At the one-shot HSE06 on r²SCAN+rVV10 orbitals and geometries level, a free-standing (001) film of 6 cation layers cut from monoclinic (P21/c) Hf0.5Zr0.5O2 (Hf and Zr in alternate planes, 2×1 cell, bare, doped with 1 Y for Hf and 1 interstitial H per 53 Å² cell, dopants in the middle layers) (remark: not checked against measurements; the k-mesh can miss a band edge) shows an ionisation energy (face with the higher vacuum level before doping) of 8.29 eV, an ionisation energy (face with the lower vacuum level before doping) of 8.10 eV, an electron affinity (face with the higher vacuum level before doping) of 3.09 eV, an electron affinity (face with the lower vacuum level before doping) of 2.90 eV and a calculated band gap (counting any surface states) of 5.20 eV. At the r²SCAN+rVV10 level, an unsupported orthorhombic TiO2(100) film (α-PbO2 type, Pbcn, 6 cation layers) (Miller indices referred to a 4.5 × 5.5 × 4.9 Å cell, 3 H2O adsorbed per 27 Å² surface cell on each side) (remark: not checked against measurements; some molecules are loosely bound and turn easily; sensitive to the arrangement of H; the k-mesh can miss a band edge) shows an ionisation energy (mean of both faces) of 7.36 eV, an electron affinity (mean of both faces) of 4.17 eV and a calculated band gap (counting any surface states) of 3.19 eV. According to one-shot HSE06 on r²SCAN+rVV10 orbitals and geometries, a freestanding (111)-oriented nonpolar Pbcn HfO2 thin film with a thickness of 5 cation layers (indexed with a = 4.9 Å, b = 5.7 Å, c = 5.2 Å, clean slab biaxially strained by -3%) (remark: this method missed its lab check; it may have no barrier to the lower form; only metastable; the k-mesh can miss a band edge) has an ionisation energy (from the bulk band edge, face with the higher vacuum level) of 8.77 eV and an ionisation energy (from the bulk band edge, face with the lower vacuum level) of 8.03 eV. At the one-shot HSE06 on r²SCAN+rVV10 orbitals and geometries level, a Pca2_1 ZrO2 (111) slab in vacuum (6 cation layers) (polarization along c, 1×2 surface cell, positive and negative polar surfaces bearing 2 OH⁻ and 2 H⁺ respectively, Al-doped (2 on Zr sites, with 1 O vacancy, per 92 Å² cell), dopants in the surface cation layer on the negative side) (remark: not checked against measurements; includes a lasting rearrangement of the host; sensitive to the arrangement of H; the k-mesh can miss a band edge) shows an ionisation energy (polarization's positive face) of 7.25 eV, an ionisation energy (polarization's negative face) of 7.11 eV, an electron affinity (polarization's positive face) of 1.87 eV, an electron affinity (polarization's negative face) of 1.74 eV and a calculated band gap (counting any surface states) of 5.37 eV. At the one-shot HSE06 on r²SCAN+rVV10 orbitals and geometries level, a freestanding (110)-oriented nonpolar Pbcn ZrO2 thin film with a thickness of 6 cation layers (hkl relative to a 5.0 Å × 5.6 Å × 5.2 Å cell, unpassivated, symmetry enforced) (remark: this method missed its lab check; the Pbcn crystal isn't quite a minimum; keeps its phase only while its symmetry is held; the k-mesh can miss a band edge) shows an ionisation energy (from the bulk band edge, mean of both faces) of 7.33 eV. According to r²SCAN+rVV10, a freestanding (110)-oriented tetragonal Hf0.5Zr0.5O2 (P42/nmc) thin film with a thickness of 6 cation layers (indexed with a 3.6 × 3.6 × 5.2 Å unit cell, Hf and Zr alternating plane by plane, on every face 1 × (3 O substituted by 2 N) per 26 Å² cell) (remark: not checked against measurements; it may have no barrier to the lower form; only metastable; the k-mesh can miss a band edge) has an ionisation energy (face with the lower vacuum level) of 5.24 eV, an electron affinity (face with the higher vacuum level) of 4.33 eV, an electron affinity (face with the lower vacuum level) of 2.69 eV and a calculated band gap (counting any surface states) of 2.55 eV. According to r²SCAN+rVV10, an unsupported monoclinic θ-Al2O3(100) film (C2/m, 6 cation layers) (indexed on a 11.8 × 2.9 × 5.6 Å cell, 2×1 supercell, 1 O per face each replaced by 2 Cl, per 33 Å² cell) (remark: not checked against measurements; the k-mesh can miss a band edge) has an ionisation energy (mean of both faces) of 8.35 eV, an electron affinity (mean of both faces) of 4.03 eV and a calculated band gap (counting any surface states) of 4.32 eV. According to one-shot HSE06 on r²SCAN+rVV10 orbitals and geometries, a free-standing (001) film of 6 cation layers cut from polar orthorhombic (Pca21) ZrO2 (polar axis c, 1×2 cell, with 2 × (OH⁻ added on the positive face and H⁺ added on the negative face), doped with 2 Gd for Zr and 1 O vacancy per 53 Å² cell, dopants in the outermost cation layer at the polarization's negative face) (remark: not checked against measurements; includes a lasting rearrangement of the host; sensitive to the arrangement of H; the k-mesh can miss a band edge; 4f levels left out) has an ionisation energy (polarization's positive face) of 7.41 eV, an ionisation energy (polarization's negative face) of 7.32 eV, an electron affinity (polarization's positive face) of 2.21 eV, an electron affinity (polarization's negative face) of 2.11 eV and a calculated band gap (counting any surface states) of 5.20 eV. At the one-shot HSE06 on r²SCAN+rVV10 orbitals and geometries level, a free-standing (001) film of 6 cation layers cut from α-PbO2-type (Pbcn) GeO2 (indexed on a 4.3 × 5.3 × 4.8 Å cell, 2×1 cell, with 2 HF taken up on each face per 46 Å² cell) (remark: this method missed its lab check; sensitive to the arrangement of H; the k-mesh can miss a band edge) shows an ionisation energy (from the bulk band edge, mean of both faces) of 9.46 eV. According to r²SCAN+rVV10, an m-Hf0.5Zr0.5O2 (111) slab in vacuum (P21/c, 6 cation layers) (Hf and Zr in alternate planes, bare, doped with 1 Si for Hf per 49 Å² cell, dopants in the outermost cation layer) (remark: not checked against measurements; includes a lasting rearrangement of the host; the k-mesh can miss a band edge) has an ionisation energy (face near the dopants) of 7.26 eV, an ionisation energy (far face) of 6.95 eV, an electron affinity (face near the dopants) of 3.22 eV, an electron affinity (far face) of 2.91 eV and a calculated band gap (counting any surface states) of 4.04 eV. According to one-shot HSE06 on r²SCAN+rVV10 orbitals and geometries, a free-standing (0001) film of 4 cation layers cut from hexagonal (P-3m1) La2O3 (Miller indices referred to a 3.9 × 3.9 × 6.1 Å cell, 2×2 surface cell, 3 NH3 adsorbed per 53 Å² cell on each surface) (remark: not checked against measurements; sensitive to the arrangement of H; the k-mesh can miss a band edge) has an ionisation energy (mean of both faces) of 4.71 eV. According to HSE06 on r²SCAN+rVV10 geometries, a free-standing fluorite-type CeO2 (Fm-3m) nanosheet with (100) faces and 6 cation layers (after in-plane lattice relaxation, areas referred to the as-cut slab, bare surfaces) (remark: this method missed its lab check; the k-mesh can miss a band edge) has an ionisation energy (from the bulk band edge, mean of both faces) of 8.47 eV.